[PBEsol] Ca2Zn2PS2Cl (space group Imm2) (remark: doubtful: the cell and its end members may not have kept one structure): mixing energy relative to Ca4PS2Cl and Zn4PS2Cl in the I4/mmm structure = 51.41 meV/atom